DFT results

compound  space group  system  method  remark  energy difference ΔE with respect to the P2/m ordered configuration [meV atom⁻¹]
TaNbW2  C2/m  C2/m order with 67% unlike pairs  DFT (PBE)  doubtful: it includes the strain energy of another functional's geometry  -5.020
MgZn2O3  P21/m  -  r2SCAN+rVV10  doubtful: it includes the strain energy of another functional's geometry  0.457
NbMo3  C2/m  Immm order  SevenNet-0 (machine-learned potential)  -  -8.766
Sn2GeSiO8  Pm  -  SevenNet-l3i5 (machine-learned potential)  -  3.354
TaNbO5  Cm  -  DFT (PBEsol)  -  -0.264